Computed values

cubic barium aluminum niobium oxide (Ba2AlNbO6) (Fm-3m, no. 225), +1% biaxial strain in the (111) plane by DD-r2SCANH -> computed smallest direct gap 5.182 eV
monoclinic zinc aluminum tin nitride (ZnAl2SnN4) (Pm, no. 6) by DFT-LDA -> computed smallest direct gap 0.860 eV
triclinic C6F8O4 (P-1, no. 2), at 4.5 GPa by rVV10 -> computed smallest direct gap 3.008 eV
gamma-CsPbI3, -0.75% biaxial strain in the (001) plane by DFT (PBEsol) -> computed smallest direct gap 2.435 eV